Computed values

At the PBE0 level, rhombohedral Pb4SSe2Te (R3m) (at 6 GPa) shows an atomic volume of 27 Å3/atom.